Within MACE-MPA-0 (machine-learned potential), the P_Te defect in Sn2S3Te (space group No. 166) (1 out of 4) is found to have a substitution energy of 1.0 eV.
Within DFT (PBEsol), the Ta_Zr defect in HfZrN (space group No. 31) (1 out of 8) is found to have a substitution energy of 0.6 eV.